Simulation summary

monoclinic HfO2 in P21/c, S on O's site next to S on O's site | hybrid DFT (HSE06) (remark: a level of S_O–S_O may be missing; shallow levels aren't counted) | lowest stable charge: -1 e
HZO (HfZrO4) in No. 7, Y-for-Hf substitution paired with a Mg-for-Hf substitution (Y_Hf–Mg_Hf), an ordered alloy | hybrid DFT (HSE06) (remark: Mg_Hf–Y_Hf(-3) can rearrange into a lower defect; Mg_Hf–Y_Hf can rearrange into a lower defect; shallow levels aren't counted) | lowest stable charge: -3 e